DFT results

crystal & space group & case & experiment & method & remark & result \\
\hline
L12 PtFe$_3$ & Pm$\bar{3}$m, No. 221 & +1.5% (111) biaxial strain & unstrained PtFe3 (cP4, Pm-3m): a = 3.76 Å & r²SCAN & - & a 3.744 angstrom; density 11.49 g/cc; average distance from each atom to its closest neighbor 2.606 angstrom; minimum first-shell coordination distance d$_{min}$ of Fe 2.606 angstrom; longest Fe–X distance (X = first-shell neighbor) 2.688 angstrom; ε$_{zz}$ (z normal to the (111) plane) -3.138 % \\
Y2AsSe & Pmmn & - & - & PBEsol & - & density 5.868 g/cc; average distance from each atom to its closest neighbor 2.823 angstrom; a 4.054 angstrom; b-axis lattice constant 5.706 angstrom; c 8.116 angstrom; average nearest-neighbor distance at the 6-coordinate Y site 2.864 angstrom \\
Y$_2$CS & R3m, No. 160 & -1.5% (11$\bar{2}$0) biaxial strain & - & HSE06 & - & computed E$_g$ (direct) 1.001 eV \\
AgVZr & P4/nmm, No. 129 & - & - & r²SCAN & - & average DOS within approximately ±0.2 eV of the Fermi level 0.845 states/eV per atom; orientationally averaged unscreened plasma frequency 4.001 eV; ab-plane unscreened plasma frequency 4.337 eV; ω$_p$ ∥ c 3.225 eV; mean ρ$_0$ × λ over crystal directions 12.39 10⁻¹⁶ Ω m²; in-plane ρλ product 10.54 10⁻¹⁶ Ω m² \\
Zn$_3$HgSe$_4$ & P3m1, No. 156 & - & - & PBEsol & doubtful & c-axis lattice thermal conductivity at room temperature 1.186 W/m-K \\
PtSeO$_4$ & I$\bar{4}$, No. 82 & - & - & MACE-MPA-0 (machine-learned potential) & - & elastic stiffness coefficient c$_{44}$ 15.02 GPa; Poisson's ratio from the Hill-averaged bulk and shear moduli 0.246; polycrystalline longitudinal elastic wave velocity v$_l$ 3.484 km s⁻¹; polycrystalline shear wave velocity 2.021 km s⁻¹; elastic Debye temperature θ$_D$ 271.1 K \\
Sr$_3$SSe$_2$ & Immm, No. 71 & - & - & PET-OMAD-S (machine-learned potential) & - & mean atomic volume 28.7 Å³ per atom \\
Be$_4$SO$_3$ & P$\bar{4}$3m, No. 215 & - & - & r²SCAN & - & mean atomic volume 8.6 Å³ per atom \\
In$_3$AuBa$_2$ & Cm, No. 8 & +1.5% (001) biaxial strain & - & HSE06 & - & computed E$_g$ 0.00 eV \\
BiLa$_3$S$_3$ & C2/m, No. 12 & - & - & AM05 & - & computed E$_g$ 0.80 eV \\
MoRu$_2$TiN$_4$ & P3m1, No. 156 & - & - & HSEsol & - & computed E$_g$ 0.00 eV \\
Rh$_2$HgO$_4$ & Fd$\bar{3}$m, No. 227 & - & - & PET-MAD-S 1.6 (machine-learned potential) & - & polycrystalline longitudinal elastic wave velocity v$_l$ 4.873 km s⁻¹; polycrystalline shear wave velocity 1.948 km s⁻¹; elastic Debye temperature θ$_D$ 283.2 K \\
Zn$_2$LaSrSb$_2$ & P$\bar{3}$m1, No. 164 & - & - & r²SCAN & doubtful & ω$_p$ ∥ c 3.317 eV; (ρλ)_c 20.18 10⁻¹⁶ Ω m² \\
Zr$_3$Lu & Pmm2, No. 25 & - & - & PBEsol & without LO-TO splitting & highest-frequency Γ mode without LO–TO splitting 156 cm⁻¹ \\
InLuYF$_7$ & Amm2, No. 38 & at the lattice parameters of LuScInF$_7$ & - & r²SCAN & without LO-TO splitting & highest-frequency Γ mode without LO–TO splitting 585 cm⁻¹ \\
RuTi$_5$ & Cmmm, No. 65 & uniaxial strain ∥ [100]: +2% & - & PBEsol & - & mean atomic volume 15.9 Å³ per atom \\
Al$_4$YSr & F$\bar{4}$3m, No. 216 & -0.5% (110) biaxial strain & - & LDA & - & mean atomic volume 20.3 Å³ per atom \\
SnMg$_2$ & P6$_3$/mmc, No. 194 & at the lattice parameters of Mg$_2$Ga & - & r²SCAN & - & average distance from each atom to its closest neighbor 2.958 angstrom; average nearest-neighbor distance at the 12-coordinate Sn site 3.076 angstrom \\
Y2S3 & C2/c & - & - & r²SCAN & - & average nearest-neighbor distance at the 6-coordinate Y site 2.743 angstrom \\
AlNbN$_2$ & P3m1, No. 156 & - & - & PET-MAD-S 1.6 (machine-learned potential) & - & ΔE$_f$ -1.14 eV atom⁻¹ \\
InAl$_2$Co$_4$Ge & Pmmm, No. 47 & - & - & PET-OMat-S (machine-learned potential) & - & polycrystalline shear wave velocity 2.743 km s⁻¹; elastic Debye temperature θ$_D$ 392.2 K \\
Ti6C5 & C2/m & - & - & r²SCAN & - & a 5.318 angstrom; b-axis lattice constant 9.181 angstrom; c 5.312 angstrom; density 4.721 g/cc; average distance from each atom to its closest neighbor 2.082 angstrom; conventional unit-cell parameter β 109.6 deg \\
CaPtCN & P4/nmm & on the lattice of CaNiCN & - & vdW-DF3-opt2 & - & average DOS within approximately ±0.2 eV of the Fermi level 0.178 states/eV per atom \\
Al$_2$AsSb & P3m1, No. 156 & - & - & LDA & without LO-TO splitting & highest-frequency Γ mode without LO–TO splitting 362 cm⁻¹ \\